DFT results

monoclinic (P21/c) Hf0.5Zr0.5O2 with Sc on 6.25% of the cation sites and compensating vacancies on 1.56% of the O sites, clamped to the polar phase's (111) plane at +2% biaxial strain, in its own lowest orientation, one quasi-random Hf15Zr15Sc2O63 cell
functional: r²SCAN+rVV10
effective coordination number of Sc: 6.1
mean bond length of Sc: 2.126 Å
effective coordination number of Hf: 6.7
mean bond length of Hf: 2.123 Å
effective coordination number of Zr: 6.6
mean bond length of Zr: 2.134 Å

tetragonal (P42/nmc) HfO2 with Sc on 6.25% of the cation sites and compensating vacancies on 1.56% of the O sites, clamped to the polar phase's (001) plane at -1% biaxial strain, in its own lowest orientation, one quasi-random Hf30Sc2O63 cell
functional: r²SCAN+rVV10
effective coordination number of Sc: 6.4
mean bond length of Sc: 2.159 Å
effective coordination number of Hf: 6.7
mean bond length of Hf: 2.134 Å
effective coordination number of O: 3.4
mean bond length of O: 2.135 Å

perovskite-structured LaScO3, biaxially strained (111) film, ε = -2%, space group P21/c
functional: r²SCAN+rVV10
remark: not checked against measurements
effective coordination number of Sc: 6
largest displacement of Sc from its ideal site: 0.00 Å
largest displacement of O from its ideal site: 0.57 Å

t-phase ZrO2 (P42/nmc) with 6.25% Sc (cation-site basis) and 1.56% compensating O vacancies (O-site basis), zero stress, one Zr30Sc2O63 special quasirandom structure (SQS)
functional: r²SCAN+rVV10
effective coordination number of Sc: 6.1
mean bond length of Sc: 2.141 Å
effective coordination number of Zr: 6.8
mean bond length of Zr: 2.158 Å
effective coordination number of O: 3.4
mean bond length of O: 2.157 Å

anatase TiO2 with 3 Sc for Ti and 1 interstitial Sc in 16 formula units, lowest arrangement found, stress-free, space group P1
functional: r²SCAN+rVV10
remark: not checked against measurements
effective coordination number of Sc: 5.7
largest displacement of O from its ideal site: 0.26 Å

antipolar orthorhombic (Pbca) ZrO2 with Sc on 3.12% of the cation sites and Ta on 3.12% of the cation sites, stress-free, one quasi-random Zr30ScTaO64 cell
functional: r²SCAN+rVV10
effective coordination number of Sc: 6.9
mean bond length of Sc: 2.170 Å
effective coordination number of Zr: 6.8
mean bond length of Zr: 2.148 Å
effective coordination number of Ta: 6.8
mean bond length of Ta: 2.051 Å

layered hexagonal (held flat) AlN with Sc on 41.7% of the cation sites, with the dopants confined to every second basal plane, stress-free, Al28Sc20N48 cell
functional: r²SCAN+rVV10
effective coordination number of Sc: 4.8
mean bond length of Sc: 2.074 Å
effective coordination number of Al: 4.8
mean bond length of Al: 2.034 Å
effective coordination number of N: 4.7
mean bond length of N: 2.048 Å

Hf0.5Zr0.5O2 in the tetragonal P42/nmc phase with 12.5% scandium and 12.5% niobium substitution on the cation sublattice, zero stress, one Hf12Zr12Sc4Nb4O64 special quasirandom structure (SQS)
functional: r²SCAN+rVV10
effective coordination number of Sc: 6.4
mean bond length of Sc: 2.160 Å
effective coordination number of Hf: 6.6
mean bond length of Hf: 2.136 Å
effective coordination number of Zr: 6.6
mean bond length of Zr: 2.146 Å

polar orthorhombic (Pca21) ZrO2 with Sc on 6.25% of the cation sites and compensating vacancies on 1.56% of the O sites, in-plane cell vectors of the polar phase's (001) plane scaled by 0% biaxial strain, own orientation of lowest energy, one special quasi-random Zr30Sc2O63 cell
functional: r²SCAN+rVV10
effective coordination number of Sc: 6.2
mean bond length of Sc: 2.139 Å
effective coordination number of Zr: 6.7
mean bond length of Zr: 2.143 Å
effective coordination number of O: 3.4
mean bond length of O: 2.142 Å

anatase TiO2 with 1 Sc for Ti and 1 V for Ti in 8 formula units, lowest arrangement found, stress-free, space group P-42m
functional: r²SCAN+rVV10
remark: not checked against measurements
effective coordination number of Sc: 6
largest displacement of Sc from its ideal site: 0.00 Å
mean bond length of V: 1.856 Å
shortest bond of V: 1.820 Å
effective coordination number of V: 5.6
largest displacement of V from its ideal site: 0.00 Å

polar orthorhombic (Pca21) ZrO2 with Sc on 12.5% of the cation sites and Ta on 12.5% of the cation sites, zero stress, one Zr24Sc4Ta4O64 special quasirandom structure (SQS)
functional: r²SCAN+rVV10
effective coordination number of Sc: 6.6
mean bond length of Sc: 2.156 Å
effective coordination number of Zr: 6.7
mean bond length of Zr: 2.142 Å
effective coordination number of Ta: 6.5
mean bond length of Ta: 2.041 Å

TiO2:Sc (anatase, 3 Sc_Ti and 1 Sc_int in 12 formula units), relaxed to zero stress, lowest-energy configuration sampled, SG P1
functional: r²SCAN+rVV10
remark: not checked against measurements
effective coordination number of Sc: 5.7
largest displacement of O from its ideal site: 0.29 Å

Hf0.5Zr0.5O2 in the orthorhombic Pbcn structure with 6.25% Sc on the cation sublattice and 1.56% charge-compensating vacancies on the O sublattice, zero stress, one Hf15Zr15Sc2O63 special quasirandom structure (SQS)
functional: r²SCAN+rVV10
effective coordination number of Sc: 5.4
mean bond length of Sc: 2.078 Å
effective coordination number of Hf: 5.7
mean bond length of Hf: 2.075 Å
effective coordination number of Zr: 5.8
mean bond length of Zr: 2.095 Å